Q: What does r²SCAN+D3(BJ) give for FeSCl7 (No. 1)?
A: The largest atomic spin magnetic moment is 3.879 Bohr magnetons.